Computed values

CuZn19SnGe19N40 in P1 by r2SCAN -> ΔH_f -0.3 eV/atom
TlAgMgHgS4 in I-4 by r2SCANh -> ΔH_f -0.6 eV/atom
MnTiN2 in P4/nmm by r2SCAN -> ΔH_f -1.2 eV/atom
In33Bi31O in Pm by r2SCAN+rVV10 -> ΔH_f -0.1 eV/atom
AuAlF8 in Pccn by r2SCAN+rVV10 -> ΔH_f -2.1 eV/atom
Ra3Ge2Si2Se in Ima2 by r2SCAN+rVV10 -> ΔH_f -0.9 eV/atom
Rh8Zn6Te in P4/mmm by r2SCAN -> ΔH_f -0.4 eV/atom
Ti3Al2Si4 in Amm2 by r2SCAN -> ΔH_f -0.5 eV/atom
ordered MoTe1.5Se0.5 in P3m1 by r2SCAN+rVV10 -> ΔH_f -0.4 eV/atom
Li3AcN2 in Ia-3 by r2SCAN -> ΔH_f -0.7 eV/atom
Cs2C14Te3 in P-1 by r2SCAN+rVV10 -> ΔH_f -0.2 eV/atom
BaAgPO4 in P21/c by r2SCAN -> ΔH_f -2.4 eV/atom
FeCoAlB in F-43m by r2SCAN -> ΔH_f 0.1 eV/atom
Sr16CuCr7W8O48 in P-1 by r2SCAN+U -> ΔH_f -2.8 eV/atom
Nb4O9 in P4/m by r2SCAN -> ΔH_f -2.7 eV/atom
rutile-type ZrO2 in P42/mnm by r2SCAN -> ΔH_f -3.7 eV/atom [lab value: ZrO2 (phase not stated): formation enthalpy = -1101.3 kJ/mol (298 K)]
Rh4Pd4Zn6Te in P4mm by r2SCAN -> ΔH_f -0.5 eV/atom
Hf12C8As5 in P-6m2 by r2SCAN -> ΔH_f -1.0 eV/atom
ThPd3 in P63/mmc by r2SCAN -> ΔH_f -0.9 eV/atom
Mn35Sb2O40 in P-1 by r2SCAN+U -> ΔH_f -1.9 eV/atom
BiMgSbO6 in P42nm by r2SCAN -> ΔH_f -1.7 eV/atom
Cs3C14 in R-3 by r2SCAN+rVV10 -> ΔH_f 0.0 eV/atom
AgBi2NbTe2O10 in P-1 by HSE06 -> ΔH_f -1.3 eV/atom
Ag2HfO3 in C2/m by r2SCANh -> ΔH_f -1.9 eV/atom